Simulation summary

We ran DFT (r2SCAN) on InRhSb [F-43m] and found that its wavelength of the reflectance dip is 670 nm and its minimum reflectance of the dip is 46 %.

We ran DFT (r2SCAN) on Y4AgIn [P4/mmm] and found that its wavelength of the reflectance dip is 580 nm and its minimum reflectance of the dip is 46 %.

When RuNi2Sc3 [P4/mmm] is calculated with DFT (r2SCAN), the wavelength of the reflectance dip is 550 nm and the minimum reflectance of the dip is 36 %.

When Pd2Sc2Ca [P4/mbm] is calculated with DFT (r2SCAN), the wavelength of the reflectance dip is 410 nm and the minimum reflectance of the dip is 33 %.

When ZnAuHfMg [F-43m] is calculated with DFT (r2SCAN), the wavelength of the reflectance dip is 410 nm and the minimum reflectance of the dip is 39 %.

We ran r2SCAN+rVV10 on TaRbTe3 [P6_3/mmc] and found that its wavelength of the reflectance dip is 480 nm and its minimum reflectance of the dip is 19 %.

When LiLa2Rh4P3 [P-4m2] is calculated with DFT (r2SCAN), the wavelength of the reflectance dip is 600 nm and the minimum reflectance of the dip is 44 %.

We ran DFT (r2SCAN) on Rh6MgSiAs3 [P-6m2] and found that its wavelength of the reflectance dip is 520 nm and its minimum reflectance of the dip is 46 %.

When NdSbTe [P4/nmm] is calculated with r2SCAN+rVV10, the wavelength of the reflectance dip is 570 nm and the minimum reflectance of the dip is 28 %.

We ran DFT (r2SCAN) on In3Ca2Ge2 [Cmmm] and found that its wavelength of the reflectance dip is 460 nm and its minimum reflectance of the dip is 56 %.

When Hf5ZnBi3 [P63/mcm] is calculated with DFT (r2SCAN), the wavelength of the reflectance dip is 440 nm and the minimum reflectance of the dip is 43 %.

When InAu2Ce [Fm-3m] is calculated with DFT (r2SCAN), the wavelength of the reflectance dip is 440 nm and the minimum reflectance of the dip is 40 %.

When SnGaHf4N2 [P-6m2] is calculated with DFT (r2SCAN), the wavelength of the reflectance dip is 600 nm and the minimum reflectance of the dip is 50 %.

We ran DFT (r2SCAN) on CuRu5Zr6 [Immm] and found that its wavelength of the reflectance dip is 500 nm and its minimum reflectance of the dip is 47 %.

We ran DFT (r2SCAN) on PtW [Pmma] and found that its wavelength of the reflectance dip is 490 nm and its minimum reflectance of the dip is 49 %.

When ZnRhHo [Pnma] is calculated with DFT (r2SCAN), the wavelength of the reflectance dip is 430 nm and the minimum reflectance of the dip is 54 %.